Formula  System  Functional  Shortest Ag–Rh interatomic distance involving the solute [Å]  Bader charge on the Ag solute atom [e]  Silver solute atomic volume from Voronoi analysis [Å3]
Ag at the Σ3 (112)[1-10] symmetric tilt grain boundary in fcc Rh  most stable site, one solute atom per 0.71 nm²  r2SCAN meta-GGA  2.69  0.09  15.7